r²SCAN run on Ba3SrBi2O9 (barium strontium bismuth oxide) (P-3m1) finished: bulk modulus K = 99 GPa
r2SCAN+U run on CaZnCo2F8 (Cmmm) finished: bulk modulus K = 102 GPa